DFT results

crystal & symmetry & case & functional & result \\
\hline
LiPtCdGa & F-43m & - & PBEsol & mean distance to the nearest neighbour 2.717 Å; lattice constant a 6.275 Å; mean distance from the Cd site to its 8 nearest neighbours 2.717 Å \\
Hf3TiN4 & R-3m & biaxially strained by +3% in the (0001) plane, cell otherwise fixed & PBEsol & mean distance to the nearest neighbour 2.251 Å; shortest distance from Ti to its first shell of neighbours 2.228 Å; longest distance from Ti to its first shell of neighbours 2.228 Å \\
PbGeSSe & Pmc21 & biaxially strained by -1.5% in the (010) plane, cell otherwise fixed & PBEsol & mean distance to the nearest neighbour 2.520 Å; shortest distance from Pb to its first shell of neighbours 2.831 Å; longest distance from Pb to its first shell of neighbours 3.483 Å \\
HfZrTaNb2N5 & Imm2 & +3.6% shear deformation between [001] and [100] & r2SCAN & mean distance to the nearest neighbour 2.186 Å; shortest distance from N to its first shell of neighbours 2.149 Å; longest distance from N to its first shell of neighbours 2.382 Å \\
KGdSeTe & R3m & +2.25% biaxial strain in the (0001) plane, other dimensions held & PBE & mean distance to the nearest neighbour 3.143 Å; shortest distance from Gd to its first shell of neighbours 2.981 Å; longest distance from Gd to its first shell of neighbours 3.151 Å \\
Ta7WC6Si2 & Cm & +1.6% strain along [001], no Poisson relaxation & PBE & mean distance to the nearest neighbour 2.164 Å; shortest distance from Si to its first shell of neighbours 2.152 Å; longest distance from Si to its first shell of neighbours 2.621 Å \\
LiBe2SnGe & P4/nmm & using the LiBe2PbGe cell parameters & PBE & mean distance to the nearest neighbour 2.571 Å; mean distance from the Sn site to its 5 nearest neighbours 2.539 Å \\
CdSiN2 & P-6m2 & using the ZnSiN2 cell parameters & r2SCAN+D3(BJ) & mean distance to the nearest neighbour 1.802 Å; mean distance from the Cd site to its 3 nearest neighbours 1.802 Å \\
Ta2VC3 & P-6 & using the Ta2VN3 cell parameters & PBEsol & mean distance to the nearest neighbour 2.064 Å; mean distance from the C site to its 5 nearest neighbours 2.090 Å \\
AgCuBr2 & P3m1 & biaxially strained by +1.5% in the (0001) plane, cell otherwise fixed & PBE & mean distance to the nearest neighbour 2.556 Å; shortest distance from Cu to its first shell of neighbours 2.480 Å; longest distance from Cu to its first shell of neighbours 2.554 Å \\
Ge4SSe3 & Pm & biaxially strained by -3% in the (001) plane, cell otherwise fixed & rev-vdW-DF2 & mean distance to the nearest neighbour 2.525 Å; shortest distance from Ge to its first shell of neighbours 2.443 Å; longest distance from Ge to its first shell of neighbours 2.613 Å \\
Pb2AsVO6 & Pmm2 & using the Pb2AsTaO6 cell parameters & PBEsol & mean distance to the nearest neighbour 1.943 Å; mean distance from the V site to its 5 nearest neighbours 1.893 Å \\